At the OFR2 level, AgScSe2 (space group P4_2/m, tetragonal) shows an E_f of -0.95 eV per atom. At the SevenNet-l3i5 (machine-learned potential) level, AsC2OZr4 (space group R-3m, rhombohedral) shows an E_f of -1.35 eV per atom. According to HSE06 hybrid DFT, InRbS2 (space group R-3m, rhombohedral) (remark: doubtful: it includes the strain energy of another functional's geometry) has an E_f of -0.96 eV per atom. According to r2SCAN meta-GGA, a sheet of MoReS4 has an E_f of -0.65 eV per atom. At the rev-vdW-DF2 level, Ta2Sn3S3Se7 (space group P3m1) shows an E_f of -0.55 eV per atom. According to r2SCAN meta-GGA, Al2C3Fe5 (space group R-3m, rhombohedral) has an E_f of 0.16 eV per atom. At the vdW-DF2 level, MgPb5SeTe5 (space group P3m1, trigonal) (remark: doubtful: it includes the strain energy of another functional's geometry) shows an E_f of -0.49 eV per atom. At the MACE-MPA-0 (machine-learned potential) level, Cu3HfMn2 (space group P4/mmm, tetragonal) shows an E_f of 0.08 eV per atom. According to r2SCAN meta-GGA, BaPdSi (space group P2_13, cubic) has an E_f of -0.81 eV per atom. According to vdW-DF-cx, SnTa8 (space group I4/mmm, tetragonal) (remark: doubtful: it includes the strain energy of another functional's geometry) has an E_f of 0.00 eV per atom. At the LAK level, Ag4Ni5 (space group I4/mmm, tetragonal) (remark: doubtful: it includes the strain energy of another functional's geometry) shows an E_f of 0.35 eV per atom. At the MACE-MPA-0 (machine-learned potential) level, HgIn2Sc (space group P4/mmm, tetragonal) shows an E_f of -0.30 eV per atom.